With hybrid DFT (HSE06), we obtain for zinc on the carbon site (ZnC) in 4H-silicon carbide (space group P63mc, No. 186) (at the 2b position with 4 silicon neighbors averaging 1.88 Å away, atoms exchanged with the elements in their pure form) (remark: not checked against measurements) a defect formation enthalpy with the Fermi energy at midgap of 7.55 eV, a most stable charge state with the Fermi level at midgap of 1 e, a formation energy in the +4 charge state with the Fermi level at the valence band maximum of 4.09 eV, a formation energy in the +3 charge state with the Fermi level at the valence band maximum of 4.49 eV, a formation energy in the +2 charge state with the Fermi level at the valence band maximum of 5.08 eV and a formation energy in the +1 charge state with the Fermi level at the valence band maximum of 5.99 eV.
Calculations on tin on the indium site (SnIn) in indium gallium zinc oxide (space group R3m, No. 160) (chemical potentials referenced to the elemental phases) with rev-vdW-DF2 with HSE06 band edges (remark: not checked against measurements) yield a defect formation enthalpy with the Fermi energy at midgap of -1.09 eV and a most stable charge state with the Fermi level at midgap of 1 e.
With r2SCAN with HSE06 band edges, we obtain for bismuth on the titanium site (BiTi) in anatase titanium dioxide (space group I41/amd, No. 141) (chemical potentials referenced to the elemental phases) (remark: not checked against measurements) a defect formation enthalpy with the Fermi energy at midgap of 7.60 eV and a most stable charge state with the Fermi level at midgap of 1 e.
Calculations on F on S's site in 3R-MoS2 (space group R3m) (on the 3a site with 3 Mo neighbours at a mean 2.40 Å, with the pure elements as reservoirs) with r2SCAN+rVV10 with HSE06 band edges (remark: not checked against measurements) yield a defect formation enthalpy with the Fermi energy at midgap of -0.58 eV and a most stable charge state with the Fermi level at midgap of 0.00 e.
Calculations on nitrogen on the sulfur site (NS) in 2H-tungsten disulfide (space group P63/mmc, No. 194) (chemical potentials referenced to the elemental phases) with r2SCAN+rVV10 with HSE06 band edges (remark: not checked against measurements) yield a defect formation enthalpy with the Fermi energy at midgap of 1.22 eV and a most stable charge state with the Fermi level at midgap of -1 e.
Calculations on lithium on the indium site (LiIn) in cubic indium arsenide (space group F-43m, No. 216) (chemical potentials referenced to the elemental phases) with r2SCAN+rVV10 with HSE06 band edges (remark: not checked against measurements) yield a defect formation enthalpy with the Fermi energy at midgap of 1.34 eV and a most stable charge state with the Fermi level at midgap of -2 e.
Calculations on Y on Nb's site in ferroelectric LiNbO3 (space group R3c) (with the pure elements as reservoirs) with hybrid DFT (HSE06) (remark: a hybrid suits this metal reservoir poorly; not checked against measurements) yield a defect formation enthalpy with the Fermi energy at midgap of 0.94 eV, a most stable charge state with the Fermi level at midgap of -2 e, a formation energy in the +4 charge state with the Fermi level at the valence band maximum of -2.13 eV, a formation energy in the +2 charge state with the Fermi level at the valence band maximum of 0.33 eV and a formation energy in the -2 charge state with the Fermi level at the valence band maximum of 6.17 eV.
Calculations on the arsenic interstitial (As_i) in magnesium oxide (space group Fm-3m, No. 225) (chemical potentials referenced to the elemental phases) with r2SCAN with HSE06 band edges (remark: a lower state may be missing; an unsure finite-size correction; not checked against measurements) yield a defect formation enthalpy with the Fermi energy at midgap of 11.22 eV and a most stable charge state with the Fermi level at midgap of 3 e.